Formula, Space group, Case, Method, Remark, Surface energy γ [J/m²], lab value
sphalerite-type CdSe (110) surface, -, 10.8 Å thin film, DFT (PBEsol), -, 0.35, -
Cu3Au-type ZrIr₃ (111) surface, -, 6.9 Å thin film, DFT (PBEsol), doubtful: it includes the strain energy of another functional's geometry, 2.82, -
Ta2W2TiC5, I4/mmm, "(110) surface, 8.8 Å film", DFT (PBEsol), -, 1.61, -
tetragonal MnAu₄ (110) surface, I4/m, 13.7 Å thin film, DFT (PBEsol), -, 1.44, -
L10 PdPt (110) surface, -, 5.8 Å thin film, DFT (PBEsol), -, 2.14, -
rhombohedral ordered In₀.₅Al₀.₅N (112̄0) surface, R3̄m, 4.6 Å thin film, DFT (LDA), doubtful: it includes the strain energy of another functional's geometry, 2.32, -
L10 NiPt (110) surface, P4/mmm, 7.6 Å thin film, vdW-DF-C09, doubtful: it includes the strain energy of another functional's geometry, 2.85, -
tetragonal In₂GaAs₃ (100) surface, I4̄m2, 8.3 Å thin film, DFT (LDA), -, 0.66, -
fcc Ni (110) surface, -, 3.7 Å thin film, DFT (PBEsol), -, 2.70, Ni (Fm-3m): mean surface energy 1.9 J/m²
WMo3, Cmmm, "(010) surface, 8.9 Å film", DFT (PBE), -, 2.94, -
γ-SnF₂ (101) surface, -, 8.6 Å thin film, PET-MAD-S 1.6 (machine-learned potential), -, 0.15, -
beta-Ga₂O₃ (100) surface, -, 17.9 Å thin film, DFT (PBEsol), -, 0.59, -
MgCdSTe, R3m, "(11-20) surface, 6.5 Å film", DFT (r2SCAN), doubtful: it includes the strain energy of another functional's geometry, 0.38, -
corundum-type In2O3, R-3c, "(0001) surface, 7.3 Å film", DFT (PBE), doubtful: it includes the strain energy of another functional's geometry, 1.10, -
orthorhombic ordered NiGe₀.₅Si₀.₅ (100) surface, Pmn2₁, 3.4 Å thin film, DFT (LDA), -, 2.12, -
Ca2GaSb, Amm2, "(010) surface, 4.6 Å film", PBE+D4, doubtful: it includes the strain energy of another functional's geometry, 0.89, -
hexagonal LuS (101̄0) surface, P6₃/mmc, 12.5 Å thin film, DFT (r2SCAN), -, 0.97, -
Ag, Fm-3m, "(111) surface, 9.4 Å film", DFT (PBEsol), -, 0.99, Ag (Fm-3m): mean surface energy 1.14 J/m² (crystal-vapor)
orthorhombic BiPO₄ (001) surface, Cmcm, 10.8 Å thin film, DFT (r2SCAN), -, 0.41, -
orthorhombic B₃As₂Sb (100) surface, Imm2, 5.2 Å thin film, MACE-MPA-0 (machine-learned potential), -, 0.83, -
chalcopyrite AgGaSe2, I-42d, "(110) surface, 8.4 Å film", SevenNet-0 (machine-learned potential), -, 0.24, -
orthorhombic Ga₂Al₃AsSb₄ (100) surface, Imm2, 6.5 Å thin film, DFT (PBE), -, 0.55, -
HfZrC2, R-3m, "(10-10) surface, 5.7 Å film", DFT (PBEsol), -, 4.03, -
Ca2SnGe, Amm2, "(010) surface, 9.3 Å film", PET-OMAD-S (machine-learned potential), -, 0.80, -